1. hydroxylated (101) face of α-cristobalite SiO2 with 4.9 OH nm⁻² present as single silanols, band of the O-H stretch of OH bonded to Hf and Si (one mode per cell) at the reacting site after the step O-Hf(OMe)3* → O-HfH(OMe)2* + H2C=O (earlier: Hf(OMe)4 monomer binds at O-H and loses OMe as MeOH), 1.6 nm² cell: rev-vdW-DF2 (remark: such values missed their lab check in r2SCAN+rVV10; the product may have lower forms) harmonic normal-mode frequency 3574 cm⁻¹